| compound | case | functional | remark | zirconium 3d5/2 core-electron binding energy shift (ΔCEBE) from the same level in the substrate [eV] | initial-state component of the Zr 3d5/2 binding energy shift with respect to the substrate line [eV] | Zr 3d5/2 final-state shift vs. the substrate line [eV] |
|---|---|---|---|---|---|---|
| clean monoclinic ZrO2(-111) surface | surface Zr atom (bonded to 6 O, and to O of the adsorbate; 1.1 Å below the adsorbate-free surface's top heavy atom) beside reacted SOCl2 (split into ClOS (on O and Zr) and Cl (on Zr)), at a coverage of 0.75/nm² | r2SCAN ΔSCF on r2SCAN+rVV10 geometries | its lab check passed, but had no case like this; other products may be lower; less sure for a transition metal in a compound | 0.20 | 0.16 | 0.04 |